DFT results

compound & space group & system & theory & density of states within about 0.4 eV of the Fermi energy [states/eV per atom] \\
\hline
ScTi3Ni8 & R3m & - & r2SCAN meta-GGA & 1.057 \\
Y2Pt3PdGa4 & C222 & gallium-site zinc (Zn_Ga) (site 2 of 3), 1 in 12 & r2SCAN meta-GGA & 0.510 \\